First-principles data

rev-vdW-DF2 predicts that H₂(ads) → 2 H(ads) on Al-terminated RuAl(100), Al precoverage 14.9 nm⁻² (simulation cell of 1.07 nm² in the surface plane) (remark: this method missed its lab check on clean surfaces' barriers; the layer is metastable) has an activation energy from the adsorbed reactant of 0.64 eV, an E_TS − E(separately adsorbed products) of 0.90 eV, an energy of the activated complex relative to the reactant in the gas phase of 0.58 eV and a transition-state destabilisation relative to the clean surface, both energies referenced to the gas (positive = less stable) of -0.22 eV. DFT (r2SCAN) gives a near-interface Ga vacancy, Al₂O₃ on As-terminated (001) In₀.₅Ga₀.₅As (2.4 Å deep in In₀.₅Ga₀.₅As, measured from interface 1 (upper As-terminated (001) face of In₀.₅Ga₀.₅As against Al₂O₃), 4 As neighbours) (remark: one site in one model; includes a wider rearrangement of the stack; the carrier is trapped on other atoms nearby; not converged with the cell's size; a lower state of another sort isn't counted; the same calculation in HSE06 missed its lab check) an effective Hubbard correlation energy U of the defect at charge -1 of 1.45 eV. RPBE//r2SCAN+rVV10 predicts that the reaction OH* + EtOH → OEt* + H2O (surface group's replacement) on amorphous InGaZnO4 with 6.9 OH per nm² (1.16 nm² cell) (remark: not checked against measurements; one patch of a glass that a learned potential made; the barrier may be largely the molecule's release from another site) has an intrinsic activation energy (adsorbed state to transition state) of 0.45 eV, a transition-state energy relative to the separated reactants of 0.74 eV, a reverse barrier from the adsorbed products of 0.36 eV and a largest energy rise from any state to any later state along the reaction coordinate, including product desorption of 0.74 eV. PBEsol (partly with r2SCAN force constants) + T-matrix and Boltzmann transport gives K replacing Ga in beta-gallium sesquioxide (Ga_oct site, q = -2, 1×10²⁰ defects cm⁻³, without phonon-electron scattering, cell with b < c < a) (remark: the same calculation in r2SCAN missed its lab check on dopants that give free carriers; the defect's scattering is probably a little low) a κ_L along a at room temperature of 10.0 W/m-K, a lattice thermal conductivity along the b axis at room temperature of 16.2 W/m-K and a lattice thermal conductivity perpendicular to the ab plane at room temperature of 13.2 W/m-K. r2SCAN+rVV10//rev-vdW-DF2 gives the reaction SiF3N(CH3)2* → N(CH3)2* + SiF3* on Si-terminated HfSi(210) (axes b < c < a) (remark: the same calculation in rev-vdW-DF2 missed its lab check; DFT didn't follow the whole path) an activation energy from the adsorbed reactant of 0.54 eV and an energy of the activated complex relative to the reactant in the gas phase of -0.51 eV. DFT (r2SCAN) gives the Si vacancy plus 3 H near the interface of SiO₂ on Si(001), structural model 2 (at a depth of 2.7 Å in the Si from interface 1) (remark: one site in one model; includes a wider rearrangement of the stack; not checked against measurements) a binding energy against dissociation into 3 free H atoms (positive = bound), with charge +1 conserved of 9.01 eV, a binding energy against dissociation into 3 free H atoms (positive = bound), with charge 0 conserved of 8.91 eV, a binding energy against dissociation into 3 free H atoms (positive = bound), with charge -1 conserved of 8.39 eV, an energy to remove 3 H atoms to the free-atom limit, Fermi level at the top of the Si valence band of 8.96 eV, an E_b(3 H), free-atom reference, positive if bound, E_F = E_VBM + E_g/2 of Si of 8.89 eV and a binding energy relative to 3 atomic H (positive if bound), E_F = E_VBM + E_g of Si of 8.51 eV. HSE06 on r2SCAN geometries predicts that V_Ga at the Ga core of the 30° Shockley partial dislocation in cubic gallium monophosphide [F4̄3m, no. 216] (Burgers vector 1/6⟨112⟩, line along ⟨110⟩, glide plane (111), core structure: glide set, with its core atoms paired along the line, one defect per 15.4 Å of line) (remark: the same calculation in r2SCAN missed its lab check in Si; includes the potential of a charged line, which depends on the cell) has a dislocation binding energy with the Fermi level at the middle of the band gap, positive if attractive, defect charge -2 in the bulk and -1 at the dislocation core of 2.05 eV. DFT (r2SCAN) gives an In atom (bonded to 6 O; 3.85 Å from the defect) at an O vacancy (charge +2; the missing O was bonded to 4 In; nearest metals In at 2.3 Å, In at 2.5 Å, In at 2.5 Å, In at 3.1 Å and In at 3.6 Å) in amorphous oxide with a metal composition of In:Ga:Zn = 10:1:1 (remark: not checked against measurements; a learned potential made the glass; without the cell's charged background, about 0.2 eV higher per unit of positive charge; with the core hole its sign may differ) an initial-state In 1s core-level binding energy shift relative to the In average in the defect-free film of -0.34 eV and an initial-state ΔBE(In 1s) vs. the same atom without the defect of 0.10 eV. PBEsol on HSE06 geometries predicts that Ru replacing Si in 4H-carborundum (4H polytype, charge -1, spin 1/2, on the hexagonal site of Si, about Cs symmetry, nucleus: Si with 4 C at 1.85 to 1.90 Å, 3.09 Å from the atom with the most spin, mean of 2 alike) (remark: the isotropic part lacks core polarization) has a ²⁹Si isotropic hf coupling (A_xx + A_yy + A_zz)/3 of -17.4 MHz and a silicon-29 dipolar hyperfine coupling constant (A∥ − A_iso)/2 of -1.10 MHz. RPBE ΔSCF on r2SCAN+rVV10 geometries gives a surface Si atom (bonded to Si and 4 Ti, and to In of the adsorbate; level with the adsorbate-free surface's top heavy atom) beside reacted InCl3 (split into In (on Si) and 3 × Cl (on Ti)) on clean C54 TiSi₂(001) surface (surface coverage 0.64 nm⁻²) (remark: its lab check passed, but had no case like this; the thin slab distorts; the surface is metastable, as it has a lower form; other products may be lower) a Si 2p3/2 BE (vs. E_F, one-point calibration to experiment) of 99.20 eV and an E_B(Si 2p3/2) − E_B(substrate Si 2p3/2) of 0.12 eV. r2SCAN ΔSCF on r2SCAN+rVV10 geometries gives a C atom (bonded to H and 2 C) of intact adsorbed Pt(MeCp)Me3 on clean (0001) surface of β-Si₃N₄ (surface coverage 0.67 nm⁻²) (remark: not checked against measurements; the surface is metastable, as it has a lower form; partly dissociated, with a bond stretched by over 18%; at best metastable, as a reacted form is lower) a core-level C 1s binding-energy shift (relative to C bonded to H, 2 C and Pt in gaseous Pt(MeCp)Me3, 1.43, 1.43 and 2.33 Å from its heavy neighbours) of 0.01 eV, an initial-state part of the C 1s shift (relative to C bonded to H, 2 C and Pt in gaseous Pt(MeCp)Me3, 1.43, 1.43 and 2.33 Å from its heavy neighbours) of 1.24 eV and a final-state (screening) part of the C 1s shift (relative to C bonded to H, 2 C and Pt in gaseous Pt(MeCp)Me3, 1.43, 1.43 and 2.33 Å from its heavy neighbours) of -1.23 eV. harmonic transition-state theory on RPBE//rev-vdW-DF2 gives the surface reaction cyclo[CH₂CH₂CH₂CHCH]* -> cyclo[CH₂CH₂CHCHCH]* + H* on Si-terminated ZrSi₂(021) (cell setting with c < a < b) a log10(k_f/s⁻¹) at 200 °C of 0.8, a log10(k_f/s⁻¹) at 300 °C of 3.0, a log10(k_f/s⁻¹) at 400 °C of 4.6, a base-10 logarithm of the per-site reverse rate constant in s⁻¹ at 300 °C and unit coverages of 3.3 and a log10 of the reactive sticking coefficient at 300 °C of -13.1. r2SCAN+rVV10 gives a neutral Ga atom on Ge's site in Ge(110)-Cl surface (1.36 nm² slab cell) (remark: includes the strain of a crowded layer) an average length of the bonds to the host lattice formed by gallium in the topmost atomic plane of 2.45 Å, a mean distance from Ga in the second atomic layer to its bonded host neighbours of 2.44 Å, an avg. Ga-host bond length (Ga in atomic layer 3) of 2.43 Å, an average Ga–host bond length in the fourth layer of 2.43 Å, an average bond length between a Ga atom in the sixth atomic layer and its host neighbors of 2.42 Å and a mean Ga–host bond distance, layer 1, with the site's Cl absent of 2.38 Å. HSE06 on r2SCAN geometries predicts that an O atom (bonded to 1 Ga and 3 Zn; 3.50 Å from the defect) at interstitial H (charge -1; as a hydroxyl; nearest metals Zn at 2.3 Å, Zn at 2.5 Å, Zn at 2.6 Å, Zn at 2.6 Å and Ga at 2.8 Å) in amorphous Ga-Zn oxide (Ga:Zn = 1:1) (remark: such values missed their lab check; a learned potential made the glass; metals trap two of the electrons) has a ¹⁷O C_Q of 1.24 MHz. r2SCAN+rVV10 on rev-vdW-DF2 geometries predicts that an ordered monolayer of the alkyne C12H5F17 (R-C≡CH → RCC* + ½ H2, R = 1H,1H,2H,2H-perfluorodecyl) on bare Ag(111) (2.32 molecules per nm², 1 per cell) (remark: not checked against measurements) has an average reaction energy per adsorbate (uncoated surface and gas as reference, negative = favourable) of -0.98 eV and a bare-substrate work function of 4.52 eV. RPBE//rev-vdW-DF2 gives MoO2Cl adsorbed on Si-terminated Mo3Si(110) precovered with 8.9 O per nm² (1.35 nm² cell) (remark: the same calculation in rev-vdW-DF2 missed its lab check on clean surfaces; the surface itself rearranges; the layer rearranges into a higher form than its reference, and a lower one may exist; the layer has a lower arrangement that the search missed) an E_ad (negative = bound) of -2.51 eV and a coverage-induced change in adsorption energy from the clean surface (positive if weaker) of 0.42 eV. hybrid DFT (HSE06) predicts that interstitial O near the interface of HfO2 on Ge(001) (0.5 Å into the Ge from interface 1, the upper (001) face of Ge against HfO2, bonded to 2 Ge at charge +2, bonded to 1 Ge + 1 Hf at charge -2) (remark: one site in one model) has a net spin polarization N↑ − N↓ in charge state 0 of 0.00 μB, a minimum bond length at the O atom (O–Ge bond), charge state 0 of 1.726 Å and a q_IAO(O), charge state 0 of -0.80 e. transition-state theory on r2SCAN+rVV10 gives the reaction Mg-O + NH3 → Mg-NH2 + H-O of one molecule with one Mg-O bond in amorphous CaMgSi2O6 (at one 1.97 Å bond picked for a low product, with the attacked Mg bonded to 4 O, and the leaving O to 1 Si and 2 Mg at angles of 112° and 125° to the bond) (remark: not checked against measurements; a learned potential made the glass; other bonds change too; includes the molecule's move from another atom, where it may react more easily; the attacked bond doesn't fully break; no tunnelling or back reaction) a lg A at 25 °C (prefactor A in s⁻¹, incl. ZPVE contribution) of 14.1, a lg A at 400 °C (prefactor A in s⁻¹, incl. ZPVE contribution) of 13.7 and a lg A at 900 °C (prefactor A in s⁻¹, incl. ZPVE contribution) of 13.6. PBEsol on r2SCAN geometries predicts that an extra P atom in amorphous W2C (relaxed from the largest voids, mean over sites) (remark: not checked against measurements; a learned potential made the glass; an estimate, as the glass settled further at some sites; the glass settled further at some sites) has a solution energy with respect to elemental bulk P of -0.21 eV. HSE06 on r2SCAN geometries gives a Zn atom (bonded to 4 O; 2.40 Å from the defect) at interstitial H (charge +1; as a hydroxyl; nearest metals Zn at 2.4 Å, In at 2.5 Å, Zn at 2.5 Å, In at 2.6 Å and Zn at 3.0 Å) in amorphous In-Zn oxide (In:Zn = 1:3) (remark: such values missed their lab check; a learned potential made the glass) a ⁶⁷Zn quadrupole coupling constant (C_Q) of -30.9 MHz. hybrid DFT (HSE06) gives Bi on Y's site in cubic Y2O3 [Ia-3] (charge -1, spin 1/2, on the Y site with 6 O at a mean 2.28 Å, about C3 symmetry) (remark: this charge is never the stable one) a total spin population on the Bi atoms of 0.46 electrons, a total spin population on the O atoms of 0.44 electrons and a total spin population on the Y atoms of 0.10 electrons. RPBE//rev-vdW-DF2 gives *SiH₄ → *SiH₃ + *H on Mo(321) predosed with fluorine to 10.8 atoms nm⁻² (simulation cell of 1.11 nm² in the surface plane) (remark: the saddle has no imaginary mode on a rigid slab; the layer rearranges into a higher form than its reference, and a lower one may exist) an energy of the activated complex relative to the reactant in the gas phase of 0.23 eV. PBEsol ΔSCF on r2SCAN+rVV10 geometries gives an F atom (in HF, which has no bond to the surface; bonded to H; donating an H bond to O) of reacted hexafluorobutadiene (split into C4HF5 (with H from the slab, with no bond to the surface) and HF (with H from the slab, with no bond to the surface)) on TiN(111), with a full layer of O in the places of the next N, and H on one O in three (coverage 1.08 per nm²) (remark: not checked against measurements; an idealized termination; other products may be lower) a ΔE_B(F 1s) + Φ(adsorbate-free surface), relative to gaseous C₄F₆ F bonded to C at 1.35 Å of -4.89 eV. HSE06 ΔSCF gives a Ga atom (bonded to 1 O at 1.81 Å and 3 N at 1.85 to 2.00 Å; 1.8 Å from the defect's centre; 0.8 Å into the GaN from the interface) at an N dangling bond (backed by three Ga) (charge -1; 0.8 Å into the GaN from the interface) in a stack of SiO₂ layer on the (11̄00) surface of GaN (remark: atoms' shifts narrowly missed their lab check; one small model of the interface) a ΔE_B(Ga 2p) with respect to the mean E_B inside the GaN without the defect of -1.10 eV.